Calculations on amorphous As7Se20Te73 with r2SCAN+rVV10 (remark: a learned potential made the glass) yield a mass density of 5.471 g/cm³, a Young's modulus of elasticity of 18.6 GPa, an average coordination number of 2.29, a mean bond length of 2.731 Å and an energy of formation ΔE_f of 0.106 eV atom⁻¹.